Calculated properties

formula, symmetry, theory, result
tetragonal CrGeRuO6, P42nm, HSE, max abs(m) in Cr atomic spheres 2.35 μ_B; max abs(m) in Ru atomic spheres 1.57 μ_B; max abs(m) in O atomic spheres 0.15 μ_B
orthorhombic IrRu2W, Ama2, r²SCAN, "optical dielectric constant (real part, 633 nm) 18; dielectric loss factor ε″ at 633 nm wavelength 39"
Na4PoS, I41/amd, r2SCAN+rVV10, ab-plane hole mass 7.7 m_0; effective mass of holes in the c direction 3.5 m_0
ZrTi2, Cmcm, r²SCAN, interband ε2 at 3 eV 15; interband ε2 at 5 eV 7.9
orthorhombic Mn3Ta2Ti3, Immm, r²SCAN, product of resistivity and electron mean free path along the least favourable axis 15.8 ×10⁻¹⁶ Ω m²; spin polarization of the current -16 %
CsAu2AsS4, I222, r2SCAN+rVV10, absolute value of the nuclear quadrupole coupling constant of arsenic 3.98 MHz; highest-frequency As NQR line 2.13 MHz; Vzz(S) 19.7 ×10²¹ V/m²; S quadrupolar asymmetry parameter ηQ 0.84; absolute value of the nuclear quadrupole coupling constant of sulfur 33.1 MHz; highest-frequency S NQR line 18.4 MHz
orthorhombic Y4LaP5, Immm, r²SCAN, Vzz(La) -4.58 ×10²¹ V/m²; La quadrupolar asymmetry parameter ηQ 0.23; absolute value of the nuclear quadrupole coupling constant of lanthanum 22.8 MHz; highest-frequency La NQR line 4.86 MHz
monoclinic VH2P3O10, P21/c, r2SCAN+U, B/G 1.25; longitudinal speed of sound 4.99 km s⁻¹; transverse sound velocity 3.10 km s⁻¹; average speed of sound 3.42 km s⁻¹; Debye temperature (ΘD) 449 K; minimal lattice thermal conductivity (k_min) 1.2 W/mK
rhombohedral Cr2Se3, R-3c, r²SCAN, electron mass m* in the basal (ab) plane 1.8 m_0; conduction-band effective mass along c 0.92 m_0
tetragonal Cu2LaSiP, I4mm, r²SCAN, elastic modulus c11 202 GPa; elastic modulus c12 54.4 GPa; elastic modulus c13 72.8 GPa; elastic modulus c33 179 GPa; elastic modulus c44 77.8 GPa; elastic modulus c66 57.9 GPa
orthorhombic Zn2AuY, Cmcm, r²SCAN, color coordinate L* 76; CIELAB a* 6; b* -2; CIELAB chroma C* 6
tetragonal PdCuK2F6, I4/mmm, r2SCAN+U, magnetic moment 0.00 μB per atom